First-principles data

Task: estimate the PBEsol+SOC result for the (11-20) surface of rhombohedral SmKS2 (R-3m) (4.1 Å thick film).
Answer: net magnetic moment 1.24 μB/atom